DFT results

amorphous SnO2–In2O3–SiO2 (46.2 mol% SnO2, 18.3 mol% In2O3, 35.5 mol% SiO2) / r²SCAN with HSE06's shift (remark: a learned potential made the glass) / computed Tauc gap: 2.91 eV / refractive index at 633 nm: 1.881
amorphous Ge20Si50Te30 / r²SCAN with HSE06's shift (remark: a learned potential made the glass; this method failed a lab check: Tauc gap, between like materials) / computed Tauc gap: 0.805 eV